Calculated properties

| crystal | system | functional | remark | result |
|---|---|---|---|---|
| amorphous SiO2 with 4.1 OH per nm² | reaction O-H* + RuO4 → O-RuO3(OH)* at a full inhibitor layer of CF3COOH (bound by CF3COOH + OH* → C2O2F3* + H2O; 3.4 per nm²), less one molecule per cell,, 1.45 nm² cell, gas at 10 Pa | transition-state theory on optB88-vdW//r2SCAN+rVV10 | not checked against measurements; one patch of a glass that a learned potential made; the product can fall back, so it assumes a further step that takes 1 s; the slab has a lower form; with estimated vibrations | log10 of the net turnover frequency in s⁻¹ at 150 °C, neglecting competing reactions -19.8; log10 of the net turnover frequency in s⁻¹ at 250 °C, neglecting competing reactions -18.4; log10 of the net turnover frequency in s⁻¹ at 350 °C, neglecting competing reactions -17.3 |
| amorphous HfO2 with 6.7 OH per nm² | reaction O-[C8H11O2Si]* + Hf(NMe2)4 → O-Hf(NMe2)3* + [C8H11O2Si]NMe2* (Hf(NMe2)4 = tetrakis(dimethylamido)hafnium) at a full inhibitor layer of trimethoxy(phenyl)silane (bound by SiPh(OMe)3 + H* → SiC8H11O2* + CH4O; 2.5 per nm²), 1.19 nm² cell, gas at 10 Pa | transition-state theory on rev-vdW-DF2//r2SCAN+rVV10 | not checked against measurements; from a constrained structure, not a true saddle; one patch of a glass that a learned potential made; the final products' energy is unknown; with estimated vibrations | log10 of the net turnover frequency in s⁻¹ at 150 °C, neglecting competing reactions -56.2; log10 of the net turnover frequency in s⁻¹ at 250 °C, neglecting competing reactions -47.0; log10 of the net turnover frequency in s⁻¹ at 350 °C, neglecting competing reactions -40.7 |
| bare ruthenium(0001) | reaction Hf(NMe2)4 → C8H23HfN4* + H* (by C-H scission; Hf(NMe2)4 = tetrakis(dimethylamido)hafnium) at a full inhibitor layer of iodoethane (bound by EtI → C2H4* + I* + ½ H2; 2.5 per nm²), 1.57 nm² cell, gas at 10 Pa | transition-state theory on r2SCAN+rVV10 | not checked against measurements; assumes that the H is carried off; with estimated vibrations | log10 of the net turnover frequency in s⁻¹ at 150 °C, neglecting competing reactions -2.8; log10 of the net turnover frequency in s⁻¹ at 250 °C, neglecting competing reactions -3.5; log10 of the net turnover frequency in s⁻¹ at 350 °C, neglecting competing reactions -4.0 |
| non-crystalline Si<sub>3</sub>N<sub>4</sub> with areal densities of 4.3 F and 4.3 NH per square nanometre | reaction Ru(tmm)(CO)3 → RuC7H6O3* (in which the surface's Si-N bond parts; Ru(tmm)(CO)3 = tricarbonyl(trimethylenemethane)ruthenium), 1.16 nm² cell, gas at 10 Pa | transition-state theory on optB88-vdW//r2SCAN+rVV10 | r2SCAN+rVV10 missed its lab check on sticking probabilities; its edge-sharing tetrahedra may be unusually reactive; one patch of a glass that a learned potential made; the product can fall back, so it assumes a further step that takes 1 s; the slab has a lower form; with estimated vibrations | log10 of the net turnover frequency in s⁻¹ at 150 °C, neglecting competing reactions -15.6; log10 of the net turnover frequency in s⁻¹ at 250 °C, neglecting competing reactions -13.0; log10 of the net turnover frequency in s⁻¹ at 350 °C, neglecting competing reactions -12.9; log10 of the net turnover frequency in s⁻¹ at 450 °C, neglecting competing reactions -13.0 |
| OH-terminated amorphous Al<sub>2</sub>O<sub>3</sub> (7.2 OH nm⁻²) | reaction C4H10O3P* + H* → C4H10 + HO3P* at a full inhibitor layer of butylphosphonic acid (bound by BuPO3H2 + OH* → PC4H10O3* + H2O; 5.4 per nm²), 1.11 nm² cell | transition-state theory on rev-vdW-DF2//r2SCAN+rVV10 | r2SCAN+rVV10 missed its lab check on layers' densities and losses; a higher saddle may lie on the way; one patch of a glass that a learned potential made; other bonds change too; the loss may only thin the layer; the slab has a lower form; with estimated vibrations | log10 of the net turnover frequency in s⁻¹ at 150 °C, neglecting competing reactions -26.0; log10 of the net turnover frequency in s⁻¹ at 250 °C, neglecting competing reactions -18.6; log10 of the net turnover frequency in s⁻¹ at 350 °C, neglecting competing reactions -13.5; log10 of the net turnover frequency in s⁻¹ at 450 °C, neglecting competing reactions -9.8 |
| bare tungsten(110) | reaction Hf(NMe2)4 → C8H23HfN4* + H* (by C-H scission; Hf(NMe2)4 = tetrakis(dimethylamido)hafnium) at a full inhibitor layer of C6H6 (bound by C6H6 → C6H5* + ½ H2; 2.7 per nm²), less one molecule per cell,, 1.48 nm² cell, gas at 10 Pa | transition-state theory on optB88-vdW//r2SCAN+rVV10 | not checked against measurements; assumes that the H is carried off; with estimated vibrations | log10 of the net turnover frequency in s⁻¹ at 150 °C, neglecting competing reactions 1.8; log10 of the net turnover frequency in s⁻¹ at 250 °C, neglecting competing reactions 0.1; log10 of the net turnover frequency in s⁻¹ at 350 °C, neglecting competing reactions -1.0 |